## MnP-type FeP, (001) plane strained biaxially by +3%
GGA-PBEsol results
largest P–ligand distance in the first coordination shell: 2.652 Å
out-of-plane strain ε_⊥ for the (001) orientation: -1.938 %

## Nb3AsP2 (Cm), -1% biaxial strain in the (010) plane
r²SCAN results
largest P–ligand distance in the first coordination shell: 2.561 Å
out-of-plane strain ε_⊥ for the (010) orientation: 0.888 %